Compound; Space group; System; Functional; Remark; Result; measured
Ge5SnN8; Pm; -; revPBE; -; calculated smallest direct gap 1.189 eV; -
ordered Sc₀.₅Al₀.₅BN₂; P4̄2m, tetragonal; -; HSE03; -; calculated smallest direct gap 3.699 eV; -
cassiterite (tin(IV) oxide); -; (001) in-plane biaxial strain of -1%; SCAN; -; calculated band gap 1.34 eV; unstrained SnO2 (P42/mnm): band gap = 3.6 eV (bulk)
ZrSnO4; C2; +0.5% biaxial strain in the (001) plane; r2SCAN; -; "lattice constant a 10.56 Å; lattice constant b 5.759 Å; lattice constant c 9.843 Å; density 3.043 g/cm³; mean distance to the nearest neighbour 1.944 Å; shortest distance from Zr to its first shell of neighbours 1.952 Å"; -
WMoO6; P4/mmm; -; revTPSS; doubtful: the gap is so narrow that the bands may be inverted; hole mass (harmonic mean over directions) 1.694 m_e; -
InTi₃N₄; Pm3̄m, cubic; -; PBE; -; volume 10.5 Å³/atom; -
NbTiSn₂O₆; P4/mmm, tetragonal; -; PBEsol; -; "density 6.307 g/cm³; mean distance to the nearest neighbour 2.116 Å; lattice constant a 3.967 Å; lattice constant c 7.931 Å; mean distance from the Sn site to its 12 nearest neighbours 2.808 Å"; -
ordered Hf₀.₅Ti₀.₅SeTe; -; 2D sheet, -1% in-plane biaxial strain; PBEsol; doubtful; work function 4.95 eV; -
ordered Sn₀.₁₂₅Si₀.₃₇₅Ge₀.₅; Cm, monoclinic; -; CHGNet 0.3.0 (machine-learned potential); -; energy relative to the Cm order with 33% unlike pairs -8.841 meV/atom; -
A15 AlV₃; -; spin-paired calculation; r²SCAN+rVV10; -; density of states within about 0.2 eV of the Fermi level 1.822 states/eV per atom; -
ReWS₂Se₂; P6̄m2, hexagonal; -; PBE+D3(BJ); -; density of states within about 0.2 eV of the Fermi level 0.371 states/eV per atom; -
LuRbF₄; R3̄m, rhombohedral; -; PET-MAD-S 1.6 (machine-learned potential); without LO-TO splitting; top optical phonon 468 cm-1; -